Compound  Symmetry  Functional  Density [g/cm³]  Energy above competing phases [meV/atom]
ZnNiO3  R-3  r²SCAN+U  6.10  81